{"formula": "Hg1 In4 Se3", "sg": "Pmn2_1, no. 31", "xc": "PET-OMat-S (machine-learned potential)", "remark": "without LO-TO splitting", "maximum zone-center phonon frequency (no LO-TO splitting) [cm^-1]": 163}
{"formula": "Ga1 Hf2 N1", "sg": "P6_3/mmc, no. 194", "xc": "PET-MAD-S 1.6 (machine-learned potential)", "remark": "without LO-TO splitting", "maximum zone-center phonon frequency (no LO-TO splitting) [cm^-1]": 528}
{"formula": "Au5 Hf1", "sg": "C2/m, no. 12", "xc": "PBEsol", "remark": "without LO-TO splitting", "maximum zone-center phonon frequency (no LO-TO splitting) [cm^-1]": 147}
{"formula": "Nb1 Ta8", "sg": "I4/mmm, no. 139", "xc": "PBEsol", "remark": "without LO-TO splitting", "maximum zone-center phonon frequency (no LO-TO splitting) [cm^-1]": 175}
{"formula": "Ca2 Cr1 Nb1 O6", "sg": "P2_1/c, no. 14", "xc": "PET-OMat-S (machine-learned potential)", "remark": "not the ground state; without LO-TO splitting", "maximum zone-center phonon frequency (no LO-TO splitting) [cm^-1]": 763}
{"formula": "As3 Cd2 K1 Zn2", "sg": "R-3m, no. 166", "xc": "PET-MAD-S 1.6 (machine-learned potential)", "remark": "without LO-TO splitting", "maximum zone-center phonon frequency (no LO-TO splitting) [cm^-1]": 229}
{"formula": "V5GaAl2", "sg": "I4/mmm", "xc": "PBEsol", "remark": "without LO-TO splitting", "maximum zone-center phonon frequency (no LO-TO splitting) [cm^-1]": 424}
{"formula": "Nb5 Pd2", "sg": "I4/mmm, no. 139", "xc": "PET-OMat-S (machine-learned potential)", "remark": "without LO-TO splitting", "maximum zone-center phonon frequency (no LO-TO splitting) [cm^-1]": 221}
{"formula": "Ag2 Cl6 Rh1", "sg": "R-3, no. 148", "xc": "LDA", "remark": "without LO-TO splitting", "maximum zone-center phonon frequency (no LO-TO splitting) [cm^-1]": 342}
{"formula": "Ge1 Si5 V1 W2", "sg": "I4mm, no. 107", "xc": "PET-OMat-S (machine-learned potential)", "remark": "without LO-TO splitting", "maximum zone-center phonon frequency (no LO-TO splitting) [cm^-1]": 405}
{"formula": "Mn1 Nb2 Ta2", "sg": "I4/mmm, no. 139", "xc": "PET-OMat-S (machine-learned potential)", "remark": "without LO-TO splitting", "maximum zone-center phonon frequency (no LO-TO splitting) [cm^-1]": 245}
{"formula": "F1 Nb1 O3 Rb2", "sg": "I4mm, no. 107", "xc": "PBEsol", "remark": "without LO-TO splitting", "maximum zone-center phonon frequency (no LO-TO splitting) [cm^-1]": 781}
{"formula": "WPt5Cu4", "sg": "P4/mmm", "xc": "PBEsol", "remark": "without LO-TO splitting", "maximum zone-center phonon frequency (no LO-TO splitting) [cm^-1]": 238}
{"formula": "PtCu5Zn6", "sg": "Immm", "xc": "PBEsol", "remark": "without LO-TO splitting", "maximum zone-center phonon frequency (no LO-TO splitting) [cm^-1]": 220}
{"formula": "Hf1 In2", "sg": "I4_1/amd, no. 141", "xc": "SevenNet-l3i5 (machine-learned potential)", "remark": "without LO-TO splitting", "maximum zone-center phonon frequency (no LO-TO splitting) [cm^-1]": 130}
{"formula": "Ga2 Ni2 Sr1", "sg": "I4/mmm, no. 139", "xc": "PBEsol", "remark": "without LO-TO splitting", "maximum zone-center phonon frequency (no LO-TO splitting) [cm^-1]": 251}
{"formula": "Bi1 Co1 Cu1 Sn1", "sg": "P3m1, no. 156", "xc": "SevenNet-l3i5 (machine-learned potential)", "remark": "without LO-TO splitting", "maximum zone-center phonon frequency (no LO-TO splitting) [cm^-1]": 225}
{"formula": "Cd1 Hg3 Se2 Te2", "sg": "R3m, no. 160", "xc": "MACE-MPA-0 (machine-learned potential)", "remark": "without LO-TO splitting", "maximum zone-center phonon frequency (no LO-TO splitting) [cm^-1]": 155}
{"formula": "Cd2 Mg1 O4 Zn1", "sg": "C2/m, no. 12", "xc": "PBEsol", "remark": "without LO-TO splitting", "maximum zone-center phonon frequency (no LO-TO splitting) [cm^-1]": 482}
{"formula": "Ir2CoPt", "sg": "R3m", "xc": "PBEsol", "remark": "without LO-TO splitting", "maximum zone-center phonon frequency (no LO-TO splitting) [cm^-1]": 265}
{"formula": "In1 Se3 Y4", "sg": "I4/mmm, no. 139", "xc": "PBEsol", "remark": "without LO-TO splitting", "maximum zone-center phonon frequency (no LO-TO splitting) [cm^-1]": 213}
{"formula": "C1 Ge1 Ti3", "sg": "Cmcm, no. 63", "xc": "PBEsol", "remark": "without LO-TO splitting", "maximum zone-center phonon frequency (no LO-TO splitting) [cm^-1]": 640}
{"formula": "RuRh2Co", "sg": "R-3m", "xc": "r²SCAN", "remark": "without LO-TO splitting", "maximum zone-center phonon frequency (no LO-TO splitting) [cm^-1]": 255}
{"formula": "Nb1 Ru1 Ta1 W1", "sg": "F-43m, no. 216", "xc": "PET-MAD-S 1.6 (machine-learned potential)", "remark": "without LO-TO splitting", "maximum zone-center phonon frequency (no LO-TO splitting) [cm^-1]": 195}